First-principles data

Crystal & Space group & System & Functional & Result \\
\hline
Co2PtNi & C2/m & +2.4% biaxial strain in the (001) plane & DFT-PBEsol & longest distance from Co to its first shell of neighbours 2.655 Å; strain normal to the (001) plane -2.388 % \\
Co4B3 & C2/c & -0.5% uniaxial strain along [001] & DFT-PBE & longest distance from Co to its first shell of neighbours 2.240 Å; mean transverse strain 0.157 % \\